Computed values

HfCl4 adsorbed on a full inhibitor layer of bis(dimethylamino)dimethylsilane (bound by SiMe2(NMe2)2 + H* → SiC4H12N* + C2H7N; 2.0 per nm²) on β-Si<sub>3</sub>N<sub>4</sub>(0001) surface terminated with 6.0 OH nm⁻² and 6.0 NH nm⁻² (1.50 nm² of surface per supercell) was studied in transition-state theory on HSE06-D3(BJ)//r²SCAN+rVV10 (remark: not checked against measurements; the slab has a lower form; with estimated vibrations), where its E<sub>a</sub>(molecular desorption, 250 °C) in the Arrhenius rate law equals 0.87 eV, its log10 k<sub>des</sub> (k<sub>des</sub> in s⁻¹) for desorption of the intact molecule at 150 °C equals 7.8, its log10 k<sub>des</sub> (k<sub>des</sub> in s⁻¹) for desorption of the intact molecule at 250 °C equals 9.8 and its log10 k<sub>des</sub> (k<sub>des</sub> in s⁻¹) for desorption of the intact molecule at 350 °C equals 11.1.

Within rev-vdW-DF2, Pt(CH3)2 adsorbed on Pt(111) is found to have a shortest Pt-Pt bond length at the adsorbate/surface interface of 2.57 angstrom, an intramolecular Pt–C bond length of the adsorbed species of 2.04 angstrom and an intramolecular C–H bond length of the adsorbed species of 1.10 angstrom.